Calculated properties

Task: estimate the r2SCAN+D4 result for LiAsTeS (C2).
Answer: net magnetization 0.00 μB/atom

Q: What does HSE06+D3 give for TiGeBr6 (R3)?
A: The net magnetization is 0.00 μB/atom.

Q: What does PBEsol give for Zr6RePd2 (P-62m)?
A: The V/N is 19.6 A^3/atom.

Q: What does PBE give for MnPtBi (F-43m)?
A: The net magnetization is 1.38 μB/atom.

Q: What does r2SCAN give for Li2ZnPb (F-43m)?
A: The V/N is 18.1 A^3/atom.

Task: estimate the r2SCAN+rVV10 result for HfBBi (P-3m1).
Answer: V/N 18.8 A^3/atom

Q: What does r2SCAN give for YHfRhAs2 (R3m)?
A: The V/N is 21.1 A^3/atom.

Q: What does r2SCAN give for TcO(SO4)·H2O (C2/m)?
A: The formation energy is -1.26 eV/atom.

Q: What does r2SCAN+rVV10 give for K2CuAuBr6 (I4/m) (no spin)?
A: The calculated Eg is 0.14 eV.

Task: estimate the r2SCAN result for Ta3GeC (Pnma).
Answer: V/N 15.1 A^3/atom

Q: What does r2SCAN+rVV10 give for Au4OF2 (I-42d)?
A: The formation energy is -0.29 eV/atom.

Task: estimate the r2SCAN result for Ta4BeB (P4/nbm).
Answer: density 14.59 g/cm^3, atomisation energy per atom 7.37 eV/atom and electronic density of states at the Fermi level N(EF) 0.43 per eV per atom

Task: estimate the r2SCAN+U+rVV10 result for manganese metasilicate (R-3).
Answer: formation energy -2.60 eV/atom
In the lab, MnSiO3 (P-1) shows a formation enthalpy of -301.3 kcal/mol (291 K, crystalline).

Q: What does r2SCAN give for K2NiP2 (Cmcm)?
A: The energy relative to competing phases is -37 meV atom⁻¹.

Task: estimate the r2SCAN+rVV10 result for LuFeO3 (Pnma).
Answer: calculated lowest direct bandgap 1.24 eV
Measurements on it find an optical gap of 2.06 eV (orthorhombic perovskite, powder, direct-transition Tauc fit, UV-vis absorbance).

Task: estimate the r2SCAN result for Ru2Be2Si (I4/mmm).
Answer: net magnetization 0.00 μB/atom

Q: What does r2SCAN give for ScRu2 (Fd-3m) (remark: the magnetic order is undecided)?
A: The site magnetic moment (max.) is 0.20 μB, the saturation magnetization is 0.07 T, the modulus of the electron spin polarization P(EF) is 40 % and the energy change from FM to the most stable non-FM ordering is 3 meV per magnetic atom.

Q: What does HSE06+D3 give for Lu2Po2Te (R-3m)?
A: The formation energy is -1.28 eV/atom.

Q: What does r2SCAN give for MoSi2P4 (P63/mmc)?
A: The V/N is 19.1 A^3/atom.

Q: What does PBE give for NaYBr4 (P2/m)?
A: The bulk modulus is 4 GPa.

Q: What does r2SCAN give for BaFeSi (P63/mmc)?
A: The V/N is 26.4 A^3/atom.

Q: What does spin-polarised G0W0@r2SCAN give for BaMn2O3 (Immm) (start: r²SCAN)?
A: The energy of the lowest unoccupied d state above the CBM (G0W0 from r2SCAN) is 1.00 eV.

Q: What does r2SCAN give for Na2LiCoO4 (P-1) (remark: the magnetic order is undecided)?
A: The net magnetization is 0.25 μB/atom.

Task: estimate the PBE result for CoAuS2 (R-3m).
Answer: density 7.76 g/cm^3, energy relative to competing phases -58 meV atom⁻¹ and atomisation energy per atom 3.91 eV/atom